| Crystal | Symmetry | Case | Theory | Remark | Result |
|---|---|---|---|---|---|
| CpHf(NMe2)3/Cu(100) (clean surface) | - | coverage 0.99 per nm², intact | vdW-DF2 | the same calculation in r2SCAN+rVV10 missed its lab check | adsorption energy, negative when adsorption is favourable -0.74 eV |
| clean wurtzite ZnO(10-10) | - | surface O atom (bonded to 2 Zn, and to Mo of the adsorbate; 0.1 Å above the adsorbate-free surface's top heavy atom; one of 2 alike) beside reacted MoO2Cl2 (split into ClMoO2 (on O and Zn) and Cl (on Zn)), coverage 0.75 per nm² | PBEsol ΔSCF on r2SCAN+rVV10 geometries | its lab check passed, but had no case like this; other products may be lower | binding energy Eb of the oxygen 1s level with respect to the vacuum level of the surface without adsorbates (calibrated to one measured line) 535.49 eV; binding energy offset of the oxygen 1s photoemission peak from the substrate's own peak -0.13 eV |
| InGaZnO₄ with an amorphous structure | - | O atom (bonded to 1 In, 1 Ga and 1 Zn; 3.08 Å from the defect) at an O vacancy with one H 4.2 Å away (charge -1; as H on metal; the missing O was bonded to 2 In, 1 Ga and 1 Zn; the metals nearest to the vacant site are In at 1.6 Å, In at 2.0 Å, Zn at 2.2 Å, Ga at 3.3 Å and Ga at 3.4 Å) | LAK on r2SCAN geometries | such values missed their lab check; a learned potential made the glass; metals trap two of the electrons, and in HSE06 such forms are almost never as stable as charge +1 | electric quadrupole coupling constant C_Q of the O-17 nucleus 4.41 MHz |
| Cl-covered Ge(110) | - | reaction Si2H6(g) + Cl* → SiH3* + SiH3Cl(g) (exchange with a surface group; the two bonds swap partners) at a surface Ge atom, 1.36 nm² cell | RPBE//r2SCAN+rVV10 | not checked against measurements; includes the strain of a crowded layer | reactant adsorption energy (negative if bound) 0.12 eV; E(separated products) − E(separated reactants) -0.62 eV |
| α-BeO | - | migration of the Zn interstitial, path: the lowest for long-range travel within one plane, charge 0 | HSE | a rival form or path lies close; not checked against measurements | lowest eigenvalue of the saddle-point elastic dipole tensor relative to the orientation-averaged ground state (positive for lattice expansion) -2.7 eV; intermediate principal component of the activation elastic dipole, saddle point minus orientation-averaged ground state (positive if it expands the crystal) 2.5 eV; highest principal value of the activation elastic dipole tensor (saddle point minus orientation-averaged ground state, positive for expansion) 8.1 eV |
| clean Si(111) 2×2 adatom structure | - | reaction Si3H8(g) → SiH(SiH3)2* + H* (dissociative adsorption; SiH(SiH3)2 goes to the Si adatom and H to the Si rest atom) at an adatom and the nearest rest atom (bare Si and bare Si), 1.54 nm² cell | transition-state theory on rev-vdW-DF2//r2SCAN+rVV10 | r2SCAN+rVV10 missed its lab check on barriers | log10 of the number of barrier crossings per second per free site from the gas at 1 Torr and 400 °C 0.7; log10 of the number of barrier crossings per second per free site from the gas at 1 Torr and 600 °C 0.9; log10 of the number of barrier crossings per second per free site from the gas at 1 Torr and 800 °C 1.1; log10 of the number of barrier crossings per second per free site from the gas at 1 Torr and 1000 °C 1.3; log10 surface reaction rate constant (s⁻¹, from the adsorbed state, 400 °C) 8.1; log10 surface reaction rate constant (s⁻¹, from the adsorbed state, 600 °C) 9.0 |
| bare a-Al₂O₃ | - | ligand transfer O* + PCl3 → O-PCl2* + Cl*, which hands Cl to a top Al atom (originally bonded to 3 O), 1.11 nm² cell | ωB97M-V//r2SCAN+rVV10 | not checked against measurements; one patch of a glass that a learned potential made | reactant adsorption energy before reaction (negative means binding) -0.72 eV; reaction energy from the separated reactants to the product -2.36 eV; best-site reaction energy, ΔEr, with the separated reactants as the zero of energy -2.62 eV |
| C | Fd-3m | Be on C's site next to Mg on C's site, charge +1, spin 1/2, about Cs symmetry, nucleus: C with 4 C at 1.53 to 1.55 Å, 2.37 Å from the atom with the most spin, mean of 2 alike | HSE | - | A(¹³C) principal value (smallest in magnitude) 16.8 MHz; ¹³C hyperfine tensor eigenvalue with the second-largest absolute value 17.2 MHz; largest-magnitude principal value of the ¹³C hyperfine tensor 31.2 MHz; core-polarization contribution to the ¹³C isotropic hyperfine coupling constant -4.71 MHz |
| BaTiO₃ perovskite with 2 N on O sites and 1 oxygen vacancy per 8 f.u. | - | lowest arrangement found, stress-free, space group P1 | GGA-PBEsol | not checked against measurements | theoretical energy gap 1.59 eV |
| zinc-blende CdTe | - | point defect V_{Cd}, in its lowest form at each charge | r²SCAN | not checked against measurements | Ω_rel at q = 0 -8.9 Å³; lowest (most negative or least positive) strain derivative of the formation energy among defect orientations, (001) biaxial tension, q = 0 -12 meV/%; biaxial strain coefficient of the defect formation energy ((001) plane, tensile positive), highest value over all orientations, charge state 0 68 meV/%; strain derivative of the defect formation energy for uniaxial stress along [110] (tensile strain positive), charge state 0, minimum over defect orientations -6 meV/%; strain derivative of the defect formation energy for uniaxial stress along [110] (tensile strain positive), charge state 0, maximum over defect orientations 53 meV/% |
| W vacancy near the interface of a-HfO₂ on single-layer WSe₂ | - | 3.2 Å into the monolayer WSe2 from interface 1, at a site bonded to 6 Se, Fermi level at the VBM of monolayer WSe2, against bcc W | r2SCAN+rVV10 | one site in one model; the carrier is trapped on other atoms nearby; not converged with the cell's size; not checked against measurements | formation energy (q = -3) 7.01 eV |
| amorphous oxide with a metal composition of In:Ga:Zn = 4:2:3 | - | interstitial H (charge -1) | r²SCAN | not checked against measurements; a learned potential made the glass; without the cell's charged background, about 0.2 eV higher per unit of positive charge; with the core hole its sign may differ; some sites include a lasting rearrangement of the glass; most sites probably have a lower form | defect-induced change in the average initial-state 1s binding energy of the same oxygen atoms within 4 Å of the defect (mean across 24 sites) -0.13 eV; initial-state O 1s core-electron binding energy shift (ΔCEBE) from the same atoms in the defect-free host, averaged over O within 4 Å of the defect, minimum of 24 sites sampled -0.26 eV; initial-state O 1s ⟨EB(with defect) − EB(without defect)⟩ over the same O atoms within 4 Å of the defect (maximum of 24 sites) 0.07 eV |